We ran r2SCAN+rVV10 on H4GeNI3 (R3) (remark: doubtful: it relaxed to a cell whose proportions differ from the given one's by over 8%) and found that its volume is 22.9 Å³ per atom.
When In4NSb3 (P3m1) is calculated with WC, the density of states within about 0.2 eV of the Fermi level is 0.219 states/eV per atom.
We ran HSE06 on K2NiPbO4 (P2/m) (AFM, alternating (001) planes) and found that its computed band gap is 2.38 eV.
When Ge3Se2S (Amm2) ((001) in-plane biaxial strain of -1.6%) is calculated with vdW-DF-C09, the density of states within about 0.2 eV of the Fermi level is 0.081 states/eV per atom.
When Ti2CrIr2CuGa2 (P-4m2) (ordered, space group P-4m2, 33% unlike pairs) is calculated with PBEsol, the computed band gap is 0.00 eV.
When barium titanium selenide (P4mm) is calculated with MACE-MPA-0 (machine-learned potential), the formation energy is -1.43 eV per atom.
We ran CAM-B3LYP on n-decane (C10H22) and found that its computed band gap is 11.26 eV.
When Zr2Mn3Ga (R-3m) (pressure: 5 GPa) is calculated with PBEsol, the density of states within about 0.2 eV of the Fermi level is 1.000 states/eV per atom.
When Mn2Co4AlGe (R-3m) is calculated with PBEsol, the transverse speed of sound in a polycrystal is 3.643 km/s and the elastic Debye temperature is 540.5 K.
When Cd2GeSiN4 (I-42m) ((001) in-plane biaxial strain of +1.5%) is calculated with PBEsol, the computed smallest direct gap is 0.586 eV.
We ran LDA on a 2D sheet of GaB3N2P2 (uniaxial strain of -1% in the sheet plane, transverse to the shortest primitive vector) and found that its computed band gap is 1.57 eV.
When Li2MgSiS4 (I-4) (-2% biaxial strain in the (001) plane) is calculated with r2SCAN, the volume is 19.9 Å³ per atom.